DFT results

With DFT (r2SCAN), we obtain for Y5GaS4(310) surface (I4/m) an adsorption energy of whole NH3 in r2SCAN of -0.91 eV.